With transition-state theory on HSE06-D3(BJ)//r2SCAN+rVV10, we obtain for the reaction O-H* + SiH3(NSi2H6) → O-SiH3* + disilazane on amorphous SiO2 with 4.1 OH per nm² (1.45 nm² cell, gas at 10 Pa) (remark: r2SCAN+rVV10 missed its lab check on sticking probabilities; one patch of a glass that a learned potential made; the slab has a lower form) a log10 of the net rate per site in s⁻¹ at 150 °C, ignoring competing reactions of -0.3, a log10 of the net rate per site in s⁻¹ at 250 °C, ignoring competing reactions of -0.7, a log10 of the net rate per site in s⁻¹ at 350 °C, ignoring competing reactions of -0.9 and a log10 of the net rate per site in s⁻¹ at 450 °C, ignoring competing reactions of -1.0.